{"compound": "RbLiWO4", "space_group": "I-4", "method": "DFT (r2SCAN)", "E_form [eV per atom]": -2.40}
{"compound": "Li2SeO3", "space_group": "C2/m", "method": "optB86b-vdW", "net spin moment [μ_B/atom]": 0.00}